{"compound": "rock-salt zirconium carbide", "system": "point defect Rh_Zr, 1 in 16", "method": "r2SCAN meta-GGA", "density of states within about 0.4 eV of the Fermi level [states/eV per atom]": 0.249}
{"compound": "Y5Sb3", "space_group": "P6_3/mcm", "system": "point defect In_Sb, 1 in 12", "method": "r2SCAN+SOC", "density of states within about 0.4 eV of the Fermi level [states/eV per atom]": 0.722}
{"compound": "SrAgZn2In", "space_group": "C2", "system": "point defect Pd_Ag, 1 in 5", "method": "DFT (PBEsol)", "density of states within about 0.4 eV of the Fermi level [states/eV per atom]": 0.506}
{"compound": "Ti2Rh", "space_group": "Cmcm", "method": "HSE06 hybrid DFT", "density of states within about 0.4 eV of the Fermi level [states/eV per atom]": 0.585}
{"compound": "SrZn3Ga2", "space_group": "P6/mmm", "system": "point defect Zn_Ga^{0}, 36-atom cell", "method": "r2SCAN+D3(BJ)-ATM", "density of states within about 0.4 eV of the Fermi level [states/eV per atom]": 0.295}
{"compound": "MnNi5Ga2", "space_group": "Fmmm", "method": "DFT (PBEsol)", "density of states within about 0.4 eV of the Fermi level [states/eV per atom]": 0.796, "spin polarisation near the Fermi level [%]": 8.78, "largest spin moment on one atom [μB]": 3.272}
{"compound": "Sr3ScIn12", "space_group": "P4/mmm", "system": "point defect Va_Sr^{0} (site 2 of 2), 32-atom cell", "method": "r2SCAN+D3(BJ)-ATM", "density of states within about 0.4 eV of the Fermi level [states/eV per atom]": 0.484}
{"compound": "In3N2P", "space_group": "Cmc2_1", "system": "point defect Ga_In (site 3 of 3), 1 in 12", "method": "DFT (PBEsol)", "density of states within about 0.4 eV of the Fermi level [states/eV per atom]": 0.064}
{"compound": "Sc2HfInC", "space_group": "P4/mmm", "system": "point defect Hf_In^{0}, 30-atom cell", "method": "OFR2", "density of states within about 0.4 eV of the Fermi level [states/eV per atom]": 0.531}
{"compound": "RhNiAl2", "space_group": "P4/mmm", "method": "DFT-LDA", "density of states within about 0.4 eV of the Fermi level [states/eV per atom]": 0.490}
{"compound": "Y6As2Sb3Bi", "space_group": "P-1", "system": "point defect Sn_Sb (site 2 of 2), 1 in 12", "method": "HSE06 hybrid DFT", "density of states within about 0.4 eV of the Fermi level [states/eV per atom]": 0.141}
{"compound": "VWRh4", "space_group": "P2/m", "method": "DFT-LDA", "density of states within about 0.4 eV of the Fermi level [states/eV per atom]": 0.965}
{"compound": "Zr4PdAg", "space_group": "P4/mmm", "method": "r2SCAN meta-GGA", "density of states within about 0.4 eV of the Fermi level [states/eV per atom]": 0.590}
{"compound": "lautite (CuAsS)", "space_group": "Pnma", "system": "point defect N_S, 1 in 8", "method": "HSE06 hybrid DFT", "density of states within about 0.4 eV of the Fermi level [states/eV per atom]": 0.136}
{"compound": "Ag12In3Au", "space_group": "Im-3m", "method": "DFT (PBEsol)", "density of states within about 0.4 eV of the Fermi level [states/eV per atom]": 0.272, "energy of mixing from Ag3In and Ag3Au in the Pm-3m structure [meV/atom]": -2.292}
{"compound": "nickel bismuthide", "space_group": "Cmcm", "system": "point defect Al_Ni, 1 in 12", "method": "r2SCAN meta-GGA", "density of states within about 0.4 eV of the Fermi level [states/eV per atom]": 0.609}
{"compound": "LaAu3As2", "space_group": "P-1", "system": "point defect Ba_La, 1 in 4", "method": "HSE06 hybrid DFT", "density of states within about 0.4 eV of the Fermi level [states/eV per atom]": 0.185}
{"compound": "Nb6WAl", "space_group": "Pm-3", "system": "point defect Cd_Al, 1 in 4", "method": "r2SCAN+SOC", "density of states within about 0.4 eV of the Fermi level [states/eV per atom]": 0.830}
{"compound": "TiAs", "space_group": "P213", "method": "DFT-LDA", "density of states within about 0.4 eV of the Fermi level [states/eV per atom]": 0.531}
{"compound": "strontium iron niobate", "space_group": "Fm-3m", "system": "point defect Ge_Fe, 1 in 4", "method": "DFT (PBEsol)", "density of states within about 0.4 eV of the Fermi level [states/eV per atom]": 0.242, "spin polarisation near the Fermi level [%]": -81.87, "net spin moment of the cell [μB]": 2, "largest spin moment on one atom [μB]": 0.618}
{"compound": "Mg2TiSn", "space_group": "P4/mmm", "system": "point defect N_i^{0}, 32-atom cell", "method": "DFT (PBEsol)", "density of states within about 0.4 eV of the Fermi level [states/eV per atom]": 0.709}
{"compound": "BaSrUCoO6", "space_group": "F-43m", "method": "GAM", "remark": "doubtful", "density of states within about 0.4 eV of the Fermi level [states/eV per atom]": 0.605, "spin polarisation near the Fermi level [%]": -61.17}
{"compound": "ZrPd9Sb2", "space_group": "P4/mmm", "system": "point defect O_i^{0}, 24-atom cell", "method": "DFT (PBEsol)", "density of states within about 0.4 eV of the Fermi level [states/eV per atom]": 0.425}
{"compound": "Ca3NTe", "space_group": "R-3m", "system": "point defect Br_Te, 1 in 7", "method": "DFT (PBEsol)", "density of states within about 0.4 eV of the Fermi level [states/eV per atom]": 0.433}